Computed values

With PET-OMat-S (machine-learned potential), we obtain for monoclinic Pt<sub>3</sub>PdZn<sub>2</sub>Si<sub>4</sub> [C2] a K<sub>0</sub> of 136 GPa.
Calculations on Ni6Ge2Si [P-62m] with DFT-PBEsol yield a K<sub>0</sub> of 168 GPa.
Calculations on Pb2MgS2Se [P-3m1] with PET-OMAD-S (machine-learned potential) yield a K<sub>0</sub> of 58 GPa.
With PET-OMat-S (machine-learned potential), we obtain for orthorhombic GaMgLiO<sub>3</sub> [Imm2] a K<sub>0</sub> of 130 GPa.